DFT results

Within PET-OMat-S (machine-learned potential), RuCoPtAl (space group F4̄3m, #216) (remark: without LO-TO splitting) is found to have a top zone-centre optical mode of 261 cm-1.
HfHgGa2 (space group P4/mmm) was studied in MACE-MPA-0 (machine-learned potential) (remark: without LO-TO splitting), where its top zone-centre optical mode equals 166 cm-1.